Computed values

Calculations on a pair made of the O interstitial and the N interstitial in 4H-SiC (4H polytype, charge +1, Cs symmetry, local vibrational mode: the 4th highest of 5 found about its light atoms) with r²SCAN (remark: may lie within the host's longitudinal optical band) yield a mode frequency (harmonic) of 974 1/cm and a harmonic wavenumber after ¹⁴N → ¹⁵N isotopic substitution at the defect N atom of 972 1/cm.

With r2SCAN+rVV10, we obtain for the band of the Si-H stretch of SiH bonded to Ge (mixed with the Ge-H stretch of GeH bonded to three Ge; one mode per cell) at the reacting site after the step SiH3* → SiH* + H2(g) (at two bonded surface atoms (Ge-SiH3 and Ge-H)) on otherwise hydrogen-terminated Ge(110) surface (1.4 nm² cell) (remark: the product may have lower forms) a harmonic normal-mode frequency of 2070 1/cm, a ν_anh (Morse estimate) of 1991 1/cm and a harmonic wavenumber with deuterium substituted for hydrogen of 1480 1/cm.

Calculations on a pair made of substitutional Sb and substitutional C in c-Si (charge -1, Cs but nearly C3v symmetry, local vibrational mode: the 2nd highest of 2) with RPBE at r2SCAN's lattice yield a harmonic frequency calculated in the 64-atom host supercell with one k-point of 679 1/cm.

With rev-vdW-DF2, we obtain for the band of the bend of OH bonded to Si (mixed with the motion of the slab's own bonds; the higher in wavenumber of 2 such; one mode per cell) at the reacting site before the step O-H* + Si(nPr)Cl3 → O-SiCl3* + C3H8 on Q³ α-cristobalite SiO2(101) surface (4.9 SiOH nm⁻²) (1.6 nm² cell) (remark: such values missed their lab check in r2SCAN+rVV10) a harmonic normal-mode frequency of 975 1/cm.

Calculations on a pair made of the H interstitial and a Ge-for-Al substitution in α-Al2O3 (R-3c) (charge 0, C3 symmetry, local vibrational mode: the 2nd highest of 2, a bend or wag of H across its bond to Ge, 2-fold degenerate) with PBEsol at r2SCAN's lattice yield a mode frequency (harmonic) of 1179 1/cm.

Calculations on a loss peak (mostly the antisymmetric N-H stretch of weakly hydrogen-bonded NH2 bonded to Si) in the infrared difference spectrum (after less before, reacting groups only, field normal to the surface, 20 cm-1 line width) of the step N-H* + Hf(NMe2)4 → N-Hf(NMe2)3* + HNMe2 on β-Si3N4(0001) with 6.0 NH2 and 6.0 NH per nm² (1.5 nm² cell) with r2SCAN+rVV10 (remark: such values missed their lab check in r2SCAN+rVV10; the product may have lower forms) yield a harmonic normal-mode frequency of 3601 1/cm.

With ωB97X-D3(BJ), we obtain for gaseous PH2Cl (name: chlorophosphine) a harmonic vibrational frequency of mode 1 of 6 (ascending order) of 533 1/cm, a harmonic vibrational frequency of mode 2 of 6 (ascending order) of 865 1/cm, a harmonic vibrational frequency of mode 3 of 6 (ascending order) of 889 1/cm, a harmonic vibrational frequency of mode 4 of 6 (ascending order) of 1136 1/cm, a harmonic vibrational frequency of mode 5 of 6 (ascending order) of 2442 1/cm and a harmonic vibrational frequency of mode 6 of 6 (ascending order) of 2450 1/cm.

Calculations on Be on Hf's site in monoclinic HfO2 (P21/c) (charge -2, C1 symmetry, local vibrational mode: the 2nd highest of 2) with RPBE at r2SCAN's lattice (remark: its lab check passed, but had no case like this; may lie within the host's longitudinal optical band) yield a mode frequency (harmonic) of 866 1/cm.

Calculations on the N interstitial in monoclinic ZrO2 (charge +2, C1 symmetry, local vibrational mode: the highest of 2) with PBEsol at r2SCAN's lattice (remark: its lab check passed, but had no case like this) yield a mode frequency (harmonic) of 1083 1/cm.

With rev-vdW-DF2, we obtain for the band of the rock of NH3 bonded to Al (6 modes per cell) on AlN(0001), with NH2 on three in four of the top Al atoms and NH3 on the rest (1.0 nm² cell) (remark: the slab has an unscreened polarization field) an intensity-weighted mean harmonic frequency of 885 1/cm.

Calculations on a pair made of a vacancy on the W sublattice and an O-for-Se substitution in 2H-WSe2 (2H polytype, at the measured lattice, charge 0, Cs symmetry, local vibrational mode: the 2nd highest of 4, an asymmetric W-O-W stretch) with r²SCAN (remark: the ground state's spin is unsure) yield a mode frequency (harmonic) of 452 1/cm and a harmonic vibrational frequency with ¹⁸O substituted for ¹⁶O at the defect O atom of 428 1/cm.

With RPBE at r2SCAN's lattice, we obtain for a pair made of a Si-for-Ga substitution and a Si-for-Ga substitution in ZnGaInO4 (P2/m) (Ga and Zn ordered in rows, charge +2, Ci but nearly C2h symmetry, local vibrational mode: the 3rd highest of 8) (remark: its lab check passed, but had no case like this) a mode frequency (harmonic) of 851 1/cm.

Calculations on a pair made of the H interstitial and a Si-for-Hf substitution in ZrHfO4 (Pc) (polar orthorhombic phase, Hf and Zr in alternate (001) planes, charge +1, C1 symmetry, local vibrational mode: the 2nd highest of 2, a bend or wag of H across its bond to O) with r²SCAN (remark: the structure may be metastable in r2SCAN) yield a mode frequency (harmonic) of 1180 1/cm, a harmonic LVM frequency ω after D-for-H substitution at the defect of 871 1/cm and a ¹⁸O-labelled mode wavenumber in the harmonic approximation (label replacing one ¹⁶O at 0.98 Å from the H of the defect) of 1176 1/cm.